DFT results

Sr2MgB2Se6 [C2/m] by HSE06+D3(BJ) => computed band-gap energy 1.85 eV
In4AlP5 [R3m], -1% biaxial strain in the (0001) plane by PBE => lattice parameter a 4.104 angstrom, lattice constant c 51.11 angstrom, density 4.285 g/cm³, average distance from each atom to its closest neighbor 2.501 angstrom, shortest In–neighbor distance in the first coordination shell 2.541 angstrom, distance from In to its farthest first-shell neighbor 2.587 angstrom
Ta2NbC3 [Ima2] by LDA => near-Fermi-level density of states (DOS, window half-width ≈ 0.4 eV) 0.568 states/eV per atom
Cd3Se2Te [P3m1] by PBEsol => lowest optical phonon frequency at Γ (imaginary shown as negative) 26.88 cm^-1
Hg2ZnTe3 [C2], +1% biaxial strain in the (001) plane by PBE (remark: doubtful) => me* 0.24 mₑ
normal spinel Mg2TiO4 [Fd-3m] by PBE0 => computed band-gap energy 6.95 eV
GeSiO4 [Cmmm], -2% biaxial strain in the (001) plane by GW (G0W0@PBE) => computed smallest direct gap 5.732 eV
NaCuS [P4/nmm], +3% biaxial strain in the (001) plane by GW (G0W0@PBEsol) => computed band-gap energy 0.86 eV